{"formula": "Ge8Si7Sn", "sg": "P-42m", "case": "neutral antisite Ge on the Si sublattice (site 4 of 4), 32-atom supercell", "xc": "r²SCAN", "mean outward NN displacement Δr around the defect [angstrom]": 0.038, "largest host-atom relaxation distance [angstrom]": 0.038}
{"formula": "ZrIrIn5", "sg": "P4/mmm", "case": "neutral Ir vacancy, 28-atom cell, from the pure elements", "xc": "LDA", "remark": "doubtful: it includes the strain energy of another functional's geometry", "formation enthalpy [eV]": 1.1}
{"formula": "OZr3", "sg": "R-3c", "case": "Se replacing O, sublattice concentration 1/8", "xc": "GGA-PBEsol", "substitutional energy [eV]": 4.8}
{"formula": "NiPd3S8", "sg": "R-3m", "xc": "r²SCAN+D3(BJ)", "cell volume per atom [Å^3/atom]": 19}